{"compound": "Sc₅AlGaN₇", "space_group": "#160", "method": "DFT-PBEsol", "enthalpy of formation [eV per atom]": -1.68}
{"compound": "Ta₂Se₅", "space_group": "#65", "method": "SCAN", "remark": "doubtful: it includes the strain energy of another functional's geometry", "enthalpy of formation [eV per atom]": -0.37}
{"compound": "NbRe2S3Se3", "space_group": "P3m1", "method": "r2SCAN+D3(BJ)", "enthalpy of formation [eV per atom]": -0.56}
{"compound": "Ag7Bi3", "space_group": "C2/m", "method": "SevenNet-0 (machine-learned potential)", "enthalpy of formation [eV per atom]": 0.06}
{"compound": "LaFeAl2O6", "space_group": "P4/mmm", "method": "DFT-r2SCAN", "remark": "not the ground state", "enthalpy of formation [eV per atom]": -2.73}
{"compound": "W3Se3S2Te", "space_group": "Cm", "method": "rev-vdW-DF2", "enthalpy of formation [eV per atom]": -0.59}
{"compound": "Ag₃PSe₄", "space_group": "#31", "method": "PET-MAD-S 1.6 (machine-learned potential)", "enthalpy of formation [eV per atom]": -0.17}
{"compound": "Ba4Hf3RuO12", "space_group": "P4/mmm", "method": "BEEF-vdW", "remark": "doubtful: it includes the strain energy of another functional's geometry", "enthalpy of formation [eV per atom]": -3.06}
{"compound": "C₁₂H₄F₄Br₂O₂", "space_group": "#2", "method": "r2SCAN+D3(BJ)", "enthalpy of formation [eV per atom]": -0.44}
{"compound": "Ni3GeS4", "space_group": "Pc", "method": "DFT (LDA)", "remark": "doubtful: it includes the strain energy of another functional's geometry", "enthalpy of formation [eV per atom]": -0.46}
{"compound": "C₁₀H₁₀AuN₂S₈", "space_group": "#2", "method": "rVV10", "enthalpy of formation [eV per atom]": -0.04}
{"compound": "CsPrCdSe₃", "space_group": "#63", "method": "MACE-MPA-0 (machine-learned potential)", "enthalpy of formation [eV per atom]": -1.38}